Computed values

Formula & Theory & Remark & Transition-state energy relative to the separately adsorbed reactants [eV] \\
\hline
the reaction NH3* + F* → NH2* + HF* on Mo(321) & optB88-vdW//rev-vdW-DF2 & the same calculation in rev-vdW-DF2 missed its lab check & 1.20 \\
the reaction Ru(C2H5)Cp(CO)2* + H* → RuCp(CO)2* + C2H6* on Ru(10-15) & rev-vdW-DF2 & this method missed its lab check; a much lower path may exist & 2.14 \\